Calculated properties

r²SCAN predicts that the 12 O atoms (those within 4 Å of the defect) at an O vacancy (charge 0; the missing O was bonded to 1 In, 1 Ga and 2 Zn; nearest metals In at 1.9 Å, Zn at 2.0 Å, Zn at 2.2 Å, Ga at 2.3 Å and Zn at 3.6 Å) in reduced-density amorphous InGaZnO4 (ρ = 5.53 g cm⁻³) (remark: not checked against measurements; a learned potential made the glass) has a site-averaged initial-state O 1s CLBE shift relative to the same sites without the defect of 0.09 eV.

r²SCAN predicts that the 13 O atoms (those within 4 Å of the defect) at an O vacancy (charge 0; the missing O was bonded to 2 In and 1 Ga; nearest metals In at 1.8 Å, In at 2.3 Å, Ga at 2.6 Å, Ga at 3.0 Å and Ga at 3.3 Å) in amorphous In-Ga-Zn oxide (In:Ga:Zn = 3:2:1) (remark: not checked against measurements; a learned potential made the glass; it may ionize in a larger cell) has a site-averaged initial-state O 1s CLBE shift relative to the same sites without the defect of 0.00 eV.

r²SCAN gives the 13 non-hydroxyl O atoms (those within 4 Å of the defect) at interstitial H (charge +1; as a hydroxyl; nearest metals Zn at 2.5 Å, Zn at 2.6 Å, Zn at 2.6 Å, Zn at 2.7 Å and Zn at 2.7 Å) in amorphous In-Zn-O with In:Zn = 1:1 (remark: not checked against measurements; a learned potential made the glass; the structure isn't a minimum in HSE06; includes a lasting rearrangement of the glass; without the cell's charged background, about 0.2 eV higher per unit of positive charge) a site-averaged initial-state O 1s CLBE shift relative to the same sites without the defect of 0.05 eV.

r²SCAN predicts that the 105 O atoms in amorphous mixed oxide of indium, gallium and zinc in the atomic proportions 10:1:1 (quenched, defect-free, sample ID 4) (remark: not checked against measurements; a learned potential made the glass) has an initial-state O 1s core-electron binding energy (CEBE) relative to the mean of all O atoms, averaged across the 13 with bonds to 2 In and 1 Ga of -0.02 eV, an average initial-state O 1s binding energy shift of the 3 atoms coordinated by 2 In, 1 Ga and 1 Zn relative to the overall O average of 0.23 eV, an initial-state O 1s core-electron binding energy (CEBE) relative to the mean of all O atoms, averaged across the 3 with bonds to 2 In and 1 Zn of -0.40 eV, an average initial-state O 1s binding energy shift of the 21 atoms coordinated by 3 In, relative to the average over all O atoms of -0.24 eV, an initial-state O 1s core-electron binding energy (CEBE) relative to the mean of all O atoms, averaged across the 5 with bonds to 3 In and 1 Ga of 0.11 eV and an initial-state O 1s core-electron binding energy (CEBE) relative to the mean of all O atoms, averaged across the 16 with bonds to 3 In and 1 Zn of 0.18 eV.

r²SCAN predicts that the 12 O atoms (those within 4 Å of the defect) at an O vacancy (charge +2; the missing O was bonded to 2 In and 1 Ga; nearest metals In at 2.4 Å, In at 2.5 Å, Ga at 3.0 Å, In at 3.2 Å and Ga at 3.4 Å) in amorphous In-Ga oxide (In:Ga = 3:1) (remark: not checked against measurements; a learned potential made the glass; without the cell's charged background, about 0.2 eV higher per unit of positive charge) has a site-averaged initial-state O 1s CLBE shift relative to the same sites without the defect of 0.15 eV.

PBEsol on HSE06 geometries predicts that the model's 49 O atoms bonded to three Hf in the amorphous HfO2 in a stack of amorphous InGa3Zn2O8 with an amorphous HfO2 overlayer (remark: atoms' shifts narrowly missed their lab check; one small model of the interface; includes this model's interface dipole) has a mean initial-state ΔBE(O 1s) relative to the a-InGa3Zn2O8 interior average of -0.77 eV, a lowest initial-state contribution to the oxygen 1s chemical shift from the mean peak position inside the amorphous InGa3Zn2O8 of -1.20 eV and a maximum initial-state O 1s binding energy minus the corresponding average inside the amorphous InGa3Zn2O8 of -0.40 eV.

r²SCAN gives the 14 non-hydroxyl O atoms (those within 4 Å of the defect) at interstitial H (charge +1; as a hydroxyl; nearest metals Zn at 2.3 Å, Ga at 2.4 Å, Ga at 2.7 Å, Zn at 2.8 Å and Zn at 3.2 Å) in amorphous mixed oxide of indium, gallium and zinc in the atomic proportions 1:1:4 (remark: not checked against measurements; a learned potential made the glass; includes a lasting rearrangement of the glass; without the cell's charged background, about 0.2 eV higher per unit of positive charge) a site-averaged initial-state O 1s CLBE shift relative to the same sites without the defect of 0.05 eV.

PBEsol on HSE06 geometries gives the model's 44 O atoms bonded to three Hf in the amorphous HfO2 in a stack of HfO2 layer on the (001) surface of germanium (remark: atoms' shifts narrowly missed their lab check; one small model of the interface) a mean initial-state ΔBE(O 1s) relative to the a-HfO2 interior average of -0.08 eV, a lowest initial-state contribution to the oxygen 1s chemical shift from the mean peak position inside the amorphous HfO2 of -0.67 eV and a maximum initial-state O 1s binding energy minus the corresponding average inside the amorphous HfO2 of 0.36 eV.